Calculated properties

crystal & case & method & Al-O distance (bond that the reaction forms) [Å] & Al-O Mayer bond order (bond that the reaction forms) \\
\hline
transition state of the gas-phase ligand exchange Pt(acac)2 + Al(CH3)2Cl → Pt(acac)Cl + Al(acac)(CH3)2 & singlet path, step 2 of 2; acac: acetylacetonate & ωB97X-D3(BJ) & 1.85 & 0.77 \\
product complex of the gas-phase ligand exchange MoO2(acac)2 + Al(CH3)3 → MoO2(acac)(CH3) + Al(acac)(CH3)2 & singlet; acac: acetylacetonate & ωB97X-D3(BJ) & 1.84 & 1.37 \\